added W atom in a-HfAl₂O₅, charge +5 e, most stable site in each amorphous cell, cell-averaged by DFT (r2SCAN) (remark: this method missed its lab check; a learned potential made the glass) → dNN of W 1.82 Å
an extra W atom in hydrogenated amorphous silicon nitride (SiN:H) with 20% H, charge +2, mean over cells' lowest sites by DFT (r2SCAN) (remark: this method missed its lab check; the glass is a bond-switching model) → dNN of W 1.74 Å